Calculated properties

Task: estimate the WC result for rhombohedral Sb3Te2 [R-3m, no. 166] (remark: doubtful: it relaxed to a cell whose proportions differ from the given one's by over 8%).
Answer: density of states within about 0.2 eV of the Fermi level 0.640 states/eV per atom

Task: estimate the vdW-DF-C09 result for WMo3Ru4 [P-6m2].
Answer: density of states within about 0.2 eV of the Fermi level 0.880 states/eV per atom

Task: estimate the TASK result for rhombohedral InPbTe [R-3m, no. 166] (lattice fixed to that of InGeTe).
Answer: density of states within about 0.2 eV of the Fermi level 0.152 states/eV per atom

Task: estimate the r2SCAN result for OsB [Immm].
Answer: density of states within about 0.2 eV of the Fermi level 0.207 states/eV per atom, mean Fermi velocity 8.462 10⁵ m/s, Drude plasma energy (mean over directions) 6.223 eV and resistivity times mean free path, ρλ (mean over directions) 11.15 10⁻¹⁶ Ω m²

Task: estimate the PBEsol result for tetragonal RhCu2Al [I4/mmm, no. 139].
Answer: density of states within about 0.2 eV of the Fermi level 0.491 states/eV per atom, mean Fermi velocity 5.636 10⁵ m/s, shear modulus (Hill average) 46.42 GPa, Young's modulus (Hill average) 128.2 GPa, elastic constant C11 207.9 GPa and elastic constant C12 188.8 GPa

Task: estimate the rVV10 result for trigonal Cu3Ir4Pb2 [P-3m1, no. 164].
Answer: density of states within about 0.2 eV of the Fermi level 0.568 states/eV per atom

Task: estimate the LDA result for tetragonal In2NiCu [P4/mmm, no. 123] (lattice fixed to that of Mg2NiCu).
Answer: density of states within about 0.2 eV of the Fermi level 0.236 states/eV per atom and mean Fermi velocity 10.38 10⁵ m/s

Task: estimate the LDA result for orthorhombic Ru4PtNi [Cmmm, no. 65].
Answer: density of states within about 0.2 eV of the Fermi level 0.972 states/eV per atom

Q: What does PBEsol give for monoclinic BaWP3 [C2/m, no. 12]?
A: The density of states within about 0.2 eV of the Fermi level is 0.359 states/eV per atom.

Q: What does rMS-RPBEl give for tetragonal NbPtSi [P4/nmm, no. 129]?
A: The density of states within about 0.2 eV of the Fermi level is 0.466 states/eV per atom.

Q: What does rev-vdW-DF2 give for rhombohedral GaTe [R-3m, no. 166]?
A: The density of states within about 0.2 eV of the Fermi level is 0.033 states/eV per atom.

Task: estimate the PBEsol result for orthorhombic Hf2Ti2CN3 [Pmmm, no. 47] (lattice fixed to that of Hf2Zr2CN3).
Answer: density of states within about 0.2 eV of the Fermi level 0.381 states/eV per atom

Task: estimate the HSEsol result for TaPd2P2 [P-3m1].
Answer: density of states within about 0.2 eV of the Fermi level 0.318 states/eV per atom

Task: estimate the PBEsol result for PtAg3 [Pm-3m] (+3% uniaxial strain along [111]).
Answer: density of states within about 0.2 eV of the Fermi level 0.305 states/eV per atom, energy relative to the unstrained cell 6.727 meV/atom and uniaxial stress, positive in tension 4.746 GPa

Q: What does LDA give for VIr2Rh [P4/mmm] (-2% biaxial strain in the (110) plane)?
A: The density of states within about 0.2 eV of the Fermi level is 0.527 states/eV per atom, the mean Fermi velocity is 5.063 10⁵ m/s, the energy relative to the unstrained cell is 26.87 meV/atom and the mean in-plane stress, positive in tension is -16.56 GPa.

Task: estimate the MN15-L result for orthorhombic Ni2Se [Cmcm, no. 63].
Answer: density of states within about 0.2 eV of the Fermi level 1.029 states/eV per atom